DFT results

DFT (r2SCAN) run on CaMgNbO4F [#15] finished: electron effective mass m* = 0.78 mₑ
r²SCAN+rVV10 run on YTeCl [#59] finished: electron effective mass m* = 1.10 mₑ